Crystal & Symmetry & System & Functional & Lowest direct r2SCAN+G0W0 bandgap [eV] & Offset of the smallest direct gap above the band gap in G0W0 starting from r2SCAN [eV] \\
\hline
Ga2GeS & I-42d, tetragonal & start: r²SCAN & G₀W₀@r2SCAN & 1.67 & 0.00 \\